Computed values

| compound | space group | functional | bulk modulus K [GPa] |
|---|---|---|---|
| A15 Nb₃Te | - | r2SCAN+rVV10 | 181 |
| indium titanate | Pnma, orthorhombic | r2SCAN+rVV10 | 188 |
| sodium trithiophosphate | Cmc2₁, orthorhombic | r2SCAN meta-GGA | 30 |
| Cu₂HgSiTeS₃ | Cm, monoclinic | r2SCAN+rVV10 | 73 |
| InSbSe₂ | R3̄m, rhombohedral | r2SCAN+rVV10 | 44 |
| Ni5Ga6 | Immm | r2SCAN meta-GGA | 158 |
| NaNi₃H₆ | C2/m, monoclinic | r2SCAN meta-GGA | 57 |
| Zr₈Nb₇InC₁₆ | P1̄, triclinic | r2SCAN meta-GGA | 260 |
| CeCoGe | P4/nmm, tetragonal | r2SCAN meta-GGA | 70 |
| Sc2NbN3 | I4/mmm | r2SCAN meta-GGA | 250 |
| ordered InSb₀.₂₅As₀.₇₅ | P4̄3m, cubic | r2SCAN+rVV10 | 56 |
| CsLaZnTe3 | Cmcm | r2SCAN meta-GGA | 18 |
| ZnInON | P3m1, trigonal | r2SCAN+rVV10 | 141 |
| AlRu₂O₆ | P4₂/mnm, tetragonal | r2SCAN meta-GGA | 253 |
| V₅S₄ | I4/m, tetragonal | DFT (PBEsol) | 152 |
| MgMn₂Ni₉ | P4/mmm, tetragonal | r2SCAN meta-GGA | 172 |
| NaTl-type LiZn | - | r2SCAN meta-GGA | 47 |
| Rb₂ZnTe₂ | Ibam, orthorhombic | r2SCAN meta-GGA | 18 |
| Lu₂Mo₄O₁₅ | P1̄, triclinic | r2SCAN+U | 70 |
| KSn₃As₃ | Pnma, orthorhombic | r2SCAN+rVV10 | 23 |
| BiWO4 | Cmcm | r2SCAN meta-GGA | 143 |
| Au₉Si₂O₈(NO₃) | P1, triclinic | r2SCAN meta-GGA | 45 |
| barium tellurite | P2₁/m, monoclinic | r2SCAN meta-GGA | 48 |
| MgIr₃ | Imm2, orthorhombic | r2SCAN meta-GGA | 270 |
| Lu₂Co₃Al | R3̄m, rhombohedral | r2SCAN meta-GGA | 109 |
| La₂CuAl₇ | I4/mmm, tetragonal | r2SCAN meta-GGA | 79 |
| Y₄Te₃ | Cmmm, orthorhombic | r2SCAN meta-GGA | 59 |
| NaLaNi | Cmcm | r2SCAN meta-GGA | 19 |
| HfPdGe | Pnma | r2SCAN meta-GGA | 169 |
| MoCoAs | Pnma, orthorhombic | r2SCAN meta-GGA | 216 |
| In2TeSe | P-6m2 | r2SCAN meta-GGA | 17 |
| Ru₂MoAl | Fm3̄m, cubic | r2SCAN meta-GGA | 260 |